hybrid DFT (HSE06) run on monoclinic BiFeMgO5 in P2_1/c finished: computed electronic band gap = 2.1 eV
hybrid DFT (HSE06) run on CsCoBr3 in C2/m finished: computed electronic band gap = 3.9 eV
hybrid DFT (HSE06) run on monoclinic FePdSe4 in C2/m finished: computed electronic band gap = 0.0 eV
hybrid DFT (HSE06) run on C4H5N3S in P21/c finished: computed electronic band gap = 3.5 eV